Simulation summary

Formula; Symmetry; Case; Method; Remark; Result
Fr2AgInCl6; Fm-3m; Pb substituting for In, 1 in 4; DFT-r2SCAN; doubtful; "net magnetic moment of the simulation cell (spin only) 0.251 μ_B; highest spin moment of any atom 0.028 μ_B"
Zr4NbC4; I4/m; -; DFT-HSE06; -; DOS near EF (about ±0.2 eV) 0.415 states/eV per atom
scandium monotelluride; P63/mmc; nitrogen at the tellurium position (site 2 of 2), 1-in-16 replacement; r²SCAN+SOC; doubtful: it includes the strain energy of another functional's geometry; substitution energy E_sub 1.01 eV
Y2AsTe; C2/m; -; DFT-HSE06; -; DOS near EF (about ±0.4 eV) 0.320 states/eV per atom